HSE06@PBE run on tetragonal NbO5P in P4/nmm, No. 129, biaxially strained by -3% in the (001) plane, cell otherwise fixed finished: calculated smallest direct gap = 5.736 eV
DFT (PBE) run on orthorhombic HgSSe2Zn2 in Imm2, No. 44 finished: calculated smallest direct gap = 0.328 eV
r²SCAN+D3(BJ) run on zincblende SZn, +1% axial strain in the [110] direction finished: calculated smallest direct gap = 2.770 eV; vs measured: unstrained SZn (sphalerite, F-43m): band gap 3.54 eV (298 K)
HSE06@PBE run on monoclinic BGa7P8 in Pm, No. 6 finished: calculated smallest direct gap = 1.773 eV
HSE06@PBE run on trigonal AgF6GeRb in P3m1, No. 156, at the lattice parameters of RbKGeF6 finished: calculated smallest direct gap = 5.078 eV
DFT (PBE) run on hexagonal O3W in P6/mmm, No. 191 finished: calculated smallest direct gap = 1.471 eV; vs measured: O3W (P21/c): smallest direct gap 3.5 eV (direct optical gap, photoelectrochemical)
PBE+D3 run on rhombohedral P2PbSn in R3m, No. 160, +3% (0001) biaxial strain finished: calculated smallest direct gap = 0.290 eV
GW (G0W0 from PBE) run on α-AlLiO2, +2.4% axial strain in the [1-100] direction finished: calculated smallest direct gap = 8.627 eV
r²SCAN+D3(BJ) run on monoclinic Br4Ge in P21/c, No. 14, +1.5% (001) biaxial strain finished: calculated smallest direct gap = 3.436 eV
DFT (PBE) run on monoclinic O8ScTa2Y in P2, No. 3, +0.8% (001) biaxial strain finished: calculated smallest direct gap = 4.269 eV
PBE+D3 run on tetragonal BaO2 in I4/mmm, No. 139 finished: calculated smallest direct gap = 2.377 eV
DFT-LDA run on monoclinic AlIn2N3 in C2/c, No. 15 finished: calculated smallest direct gap = 0.998 eV